When neutral Si–N hydrolysis of SiF3-N(SiH3)2 (Si3N4 cluster model) in water (no further explicit solvent waters, etchant at 1 M, associative pathway) is calculated with ωB97M-V/SMD//B3LYP-D4 (remark: this method missed its lab check; ωB97M-V's Si-N barriers are far below those from measured etch rates), the Gibbs energy barrier at 25 °C (largest rise from the reactants or any minimum reached first) is 113.9 kJ/mol and the log10 of the Eyring rate per bond in s⁻¹ (25 °C, in pure water) is -7.2. When the aqueous cleavage of the Si-C bond of SiF3-CH3 (a cluster model of a low-k organosilicate) by water (1 further explicit water, in pure water, associative path) is calculated with DLPNO-CCSD(T)/CBS//B3LYP-D4 plus ωB97M-V/SMD solvation (remark: this method missed its lab check), the Gibbs energy barrier at 25 °C (largest rise from the reactants or any minimum reached first) is 178.6 kJ/mol and the log10 of the Eyring rate per bond in s⁻¹ (25 °C, in pure water) is -18.5. We ran ωB97M-V/SMD//B3LYP-D4 on the aqueous cleavage of the Y-O bond of YF2(H2O)-OY(OH)2(H2O) (a cluster model of Y2O3) by H2O2 (keeping its O-O bond) (3 further explicit waters, etchant at 1 mol/L, a second alternative to the lowest path found, a path on which the metal first binds the new group) (remark: this method missed its lab check; the metal has fewer neighbors than in many solids, so may react far more easily than its film; the metal may hold too few waters; ωB97M-V's barriers on metals are below measured ones; forms with a further bridge, which can be much lower, were left out) and found that its Gibbs energy barrier at 25 °C (largest rise from the reactants or any minimum reached first) is 51.1 kJ/mol. We ran ωB97M-V/C-PCM//B3LYP-D4 on aqueous OH⁻ attack breaking the Ge-O bond of GeH(SiH3)2-OH (SiGe cluster model) (associative pathway, 3 additional explicit waters, etchant concentration 1 mol/L) (remark: this method missed its lab check) and found that its Gibbs energy barrier at 25 °C (largest rise from the reactants or any minimum reached first) is 33.4 kJ/mol and its log10 of the Eyring rate per bond in s⁻¹ (25 °C, 1 mol/L of etchant) is 6.9. We ran r²SCAN-D4/SMD//B3LYP-D4 on HF2⁻-induced splitting of TaO(OH)2-OTaO(OH)2 (Ta2O5 model cluster) at its Ta–O bond under aqueous conditions (4 additional explicit H₂O, etchant at 1 mol L⁻¹, path starting with binding of the new group at the metal center) (remark: this method missed its lab check; the metal has fewer neighbors than in many solids, so may react far more easily than its film; the metal may hold too few waters; ωB97M-V's barriers on metals are below measured ones; forms with a further bridge, which can be much lower, were left out) and found that its Gibbs energy barrier at 25 °C (largest rise from the reactants or any minimum reached first) is 53.5 kJ/mol and its log10 of the Eyring rate per bond in s⁻¹ (25 °C, 1 mol/L of etchant) is 3.4. We ran LC-ωPBE-D3(BJ)/SMD//B3LYP-D4 on Sc–O bond cleavage in Sc(OH)2(H2O)-OSc(OH)2(H2O) (a cluster model of Sc2O3) by HF in aqueous solution (3 additional explicit H₂O, etchant at 1 mol L⁻¹, path starting with binding of the new group at the metal center) (remark: this method missed its lab check; the metal has fewer neighbors than in many solids, so may react far more easily than its film; the metal may hold too few waters; ωB97M-V's barriers on metals are below measured ones; forms with a further bridge, which can be much lower, were left out) and found that its Gibbs energy barrier at 25 °C (largest rise from the reactants or any minimum reached first) is 38.7 kJ/mol and its log10 of the Eyring rate per bond in s⁻¹ (25 °C, 1 mol/L of etchant) is 6.0. We ran r²SCAN-D4/SMD//B3LYP-D4 on the aqueous cleavage of the Si-Si bond of Si(SiH3)F2-SiH3 (a cluster model of silicon) by HF2⁻ (no further explicit waters, etchant at 1 mol/L, associative path) (remark: this method missed its lab check; with so few waters the barrier may be far off) and found that its Gibbs energy barrier at 25 °C (largest rise from the reactants or any minimum reached first) is 54.3 kJ/mol and its log10 of the Eyring rate per bond in s⁻¹ (25 °C, 1 mol/L of etchant) is 3.3. We ran PBE0-D3(BJ)/SMD//B3LYP-D4 on the oxidation of the Ge–Si bond in the SiGe cluster model GeH2(SiH3)-SiH3 by H2O2 in aqueous solution (1 further explicit water, etchant at 1 mol/L, an alternative to the lowest path found, one-step oxidation) (remark: this method missed its lab check; ωB97M-V's barriers for Ge and SiGe are far above those from measured etch rates) and found that its Gibbs energy barrier at 25 °C (largest rise from the reactants or any minimum reached first) is 145.6 kJ/mol. We ran LC-ωPBE-D3(BJ)/SMD//B3LYP-D4 on the HF2⁻/NH4⁺ etching of the Ge-H bond of the GeH(SiH3)2-H cluster (model for SiGe) in water (3 additional explicit water molecules, 1 M preassociated etchant, direct pathway without adduct formation) (remark: this method missed its lab check; ωB97M-V's barriers for Ge and SiGe are far above those from measured etch rates) and found that its Gibbs energy barrier at 25 °C (largest rise from the reactants or any minimum reached first) is 138.7 kJ/mol and its log10 of the Eyring rate per bond in s⁻¹ (25 °C, 1 mol/L of preassociated etchant) is -11.5. We ran PBE0-D3(BJ)/SMD//B3LYP-D4 on germanium–germanium bond cleavage of Ge(OH)3–GeH3 by acid hydrolysis with H3O⁺ in water, modelling germanium (extra explicit waters: 3, etchant: 1 M, mechanism: direct (no adduct), path: alternative to the lowest found) (remark: this method missed its lab check; probably too high, as the hydronium must stay beside the bond; ωB97M-V's barriers for Ge and SiGe are far above those from measured etch rates) and found that its Gibbs energy barrier at 25 °C (largest rise from the reactants or any minimum reached first) is 200.7 kJ/mol. We ran PBE0-D3(BJ)/SMD//B3LYP-D4 on the aqueous cleavage of the Ge-Si bond of Ge(OH)2-Si on an edge of a ten-atom cage cut from silicon and capped with H, as on a (100) face, with Si elsewhere (a cluster model of SiGe) by HF (microsolvated by 3 extra waters, 1 mol/L etchant, associative route, not the most favorable path found) (remark: this method missed its lab check; ωB97M-V's barriers for Ge and SiGe are far above those from measured etch rates) and found that its Gibbs energy barrier at 25 °C (largest rise from the reactants or any minimum reached first) is 125.4 kJ/mol. We ran ωB97M-V/SMD//B3LYP-D4 on Si–N bond scission by N(CH3)4⁺/OH⁻ in water for the Si(NHSiH3)F2-NHSiH3 cluster model of silicon nitride (microsolvated by 3 additional H2O, c(preassociated etchant) = 1 mol/L, associative path) (remark: this method missed its lab check; ωB97M-V's Si-N barriers are far below those from measured etch rates) and found that its Gibbs energy barrier at 25 °C (largest rise from the reactants or any minimum reached first) is 52.1 kJ/mol and its log10 of the Eyring rate per bond in s⁻¹ (25 °C, 1 mol/L of preassociated etchant) is 3.7.